Calculated properties

According to PBEsol, a Ni substitutional on Al in aluminum arsenide (charge-neutral, N↑ − N↓ = 3) has a minimum principal value of the onsite force-constant tensor Φ$_{ii}$ of the nickel atom of 8.7 eV/Å², an on-site IFC of Ni (intermediate axis) of 8.8 eV/Å² and an on-site force constant of Ni along the stiffest direction of 8.8 eV/Å².